Within r2SCAN + SOC, YSbSe3 in P21/m (remark: The undoped crystal's own electrons and holes change the coefficient by 10 μV/K or more up to 10¹⁸ per cm³ at 900 K, and the second set's often at heavier doping and lower temperature too. Those values hang on the gap, and on giving electrons and holes the same relaxation time. r2SCAN usually makes a gap too narrow. HSE06 gives these bands a gap of 1.27 eV) is found to have an intrinsic conductivity normalised by the scattering time τ along the axis of highest σ at 600 K of 0.00049 ×10¹⁸ per Ω m s, an intrinsic conductivity normalised by the scattering time τ along the axis of highest σ at 900 K of 0.023 ×10¹⁸ per Ω m s, an undoped electrical conductivity over relaxation time along the second principal axis at 600 K of 0.00034 ×10¹⁸ per Ω m s, an undoped electrical conductivity over relaxation time along the second principal axis at 900 K of 0.014 ×10¹⁸ per Ω m s, an intrinsic conductivity per relaxation time σ/τ at 600 K along the least conductive axis of 0.00011 ×10¹⁸ per Ω m s and an intrinsic conductivity per relaxation time σ/τ at 900 K along the least conductive axis of 0.0040 ×10¹⁸ per Ω m s.
orthorhombic N$_{4}$Ti$_{2}$Zr in Cmcm was studied in r2SCAN + SOC (remark: The undoped crystal's own electrons and holes change the coefficient by 10 μV/K or more up to 10²¹ per cm³ at 300 K, up to 10²¹ at 600 K and up to 10²¹ at 900 K, and the second set's often at heavier doping and lower temperature too. Those values hang on the overlap, and on giving electrons and holes the same relaxation time. r2SCAN can close a real gap. HSE06 gives these bands no gap), where its intrinsic S at T = 300 K (DOS scattering model) equals -6 uV/K, its intrinsic S at T = 600 K (DOS scattering model) equals -19 uV/K and its intrinsic S at T = 900 K (DOS scattering model) equals -29 uV/K.
AgZn2GaSe4 in I-42m was studied in r2SCAN, where its n (E ⊥ c) equals 2.661 and its index of refraction for c-polarized light equals 2.651.
Within r2SCAN+rVV10, chalcopyrite CuGaTe2 in I-42d is found to have a root-mean-square displacement of Cu along one axis at 0 K of 0.051 Å, a root-mean-square displacement of Ga along one axis at 0 K of 0.045 Å and a root-mean-square displacement of Te along one axis at 0 K of 0.038 Å.